| Compound | Space group | Theory | Calculated least direct gap [eV] |
|---|---|---|---|
| SbSiSe3 | R-3, No. 148 | HSE06 | 0.98 |